DFT results

(10-10)-oriented SiNb2N3 surface (space group P-3m1), 5.0 Å slab by PBE (remark: doubtful) -> DOS within ~0.2 eV of E_F 0.264 states/eV per atom
(1 0 0)-oriented BaCu2As2 surface (space group I4/mmm), 6.3 Å slab by r2SCAN+D3(BJ) -> DOS within ~0.2 eV of E_F 0.584 states/eV per atom
(1 1 0)-oriented NiCu2 surface (space group Immm), 10.2 Å slab by r2SCAN (remark: doubtful) -> DOS within ~0.2 eV of E_F 0.622 states/eV per atom
WGeSi, (100) film, about 8 Å thick, with Ta for the outermost Ge by PBE -> DOS within ~0.2 eV of E_F 0.686 states/eV per atom
(1 1 0)-oriented Li3In surface (space group Fm-3m), 4.7 Å slab by PBE (remark: doubtful) -> DOS within ~0.2 eV of E_F 0.447 states/eV per atom
titanium monosilicide (space group Cmmm) by PBEsol -> DOS within ~0.2 eV of E_F 0.541 states/eV per atom
(0 0 1)-oriented SnSTe surface (space group F-43m), 11.3 Å slab by PBE -> DOS within ~0.2 eV of E_F 0.248 states/eV per atom
(10-10)-oriented indium monotelluride surface (space group P63/mmc), 7.5 Å slab by LDA (remark: doubtful) -> DOS within ~0.2 eV of E_F 0.462 states/eV per atom
(10-10)-oriented hcp palladium surface (space group P63/mmc), 4.7 Å slab by PW91 -> DOS within ~0.2 eV of E_F 1.747 states/eV per atom
HfZr (space group P-6m2) by PBEsol -> DOS within ~0.2 eV of E_F 0.907 states/eV per atom, mean Fermi speed 3.285 10⁵ m/s
(0001)-oriented hcp lithium metal surface, 7.6 Å slab by LDA -> DOS within ~0.2 eV of E_F 0.539 states/eV per atom
NiAs-type VP (space group P63/mmc), (10-10) surface, 10.7 Å film by rVV10 -> DOS within ~0.2 eV of E_F 0.898 states/eV per atom
CoP, (100) film, about 8 Å thick by LDA -> DOS within ~0.2 eV of E_F 0.673 states/eV per atom
(11-20)-oriented ordered Ta0.5Nb0.5C surface (space group P-6m2), 9.2 Å slab by PBE -> DOS within ~0.2 eV of E_F 0.345 states/eV per atom
(0 1 0)-oriented AuAg surface (space group Pmmn), 12.1 Å slab by PBEsol -> DOS within ~0.2 eV of E_F 0.321 states/eV per atom
(0001)-oriented D019 MoRh3 surface (space group P63/mmc), 6.6 Å slab by PBE -> DOS within ~0.2 eV of E_F 1.494 states/eV per atom